Computed values

compound & space group & case & method & remark & result \\
\hline
rhombohedral SnSc$_{2}$SrO$_{6}$ & R32 & pressure: 8 GPa & PBE & - & lattice parameter a 5.605 Å; c-axis lattice parameter 13.82 Å; theoretical density 5.196 g/cm3; nearest-neighbor distance averaged over all atoms 2.033 Å; distance from oxygen to the closest atom in its first coordination shell 1.994 Å; longest O–neighbour distance in the first coordination sphere 2.180 Å \\
rhombohedral BiAgSeTe & R3m & (11-20)-plane biaxial strain: -2.4% & PBEsol & doubtful: the k-points may have missed a band edge, or a crossing of bands & effective mass of electrons 0.33 m_e \\
monoclinic CdSbS$_{2}$Br & C2/m & under uniaxial strain of -1.5% in the [100] direction & r2SCAN & - & static dielectric constant ε$_{0}$ 35.7 \\
Mg3Cd3S5Se & P3m1 & - & PBEsol & - & ΔH$_{f}$ -0.97 eV atom⁻¹ \\